Simulation summary

- Ti₄Nb₃Pt₂ [P3̄m1]: DFT (r2SCAN) reflectance (λ = 450 nm) 63 %, reflectance (λ = 550 nm) 67 %, reflectance (λ = 633 nm) 70 %, reflectance (λ = 650 nm) 70 %
- NbCoIrGa [I4̄m2]: DFT (r2SCAN) reflectance (λ = 450 nm) 57 %, reflectance (λ = 550 nm) 54 %, reflectance (λ = 633 nm) 57 %, reflectance (λ = 650 nm) 58 %
- Ti3ZnC2 [P63/mmc]: DFT (r2SCAN) reflectance (λ = 450 nm) 50 %, reflectance (λ = 550 nm) 41 %, reflectance (λ = 633 nm) 38 %, reflectance (λ = 650 nm) 37 %
- Sc₆SeS₅ [C2/m]: DFT (r2SCAN) reflectance (λ = 450 nm) 24 %, reflectance (λ = 550 nm) 62 %, reflectance (λ = 633 nm) 72 %, reflectance (λ = 650 nm) 73 %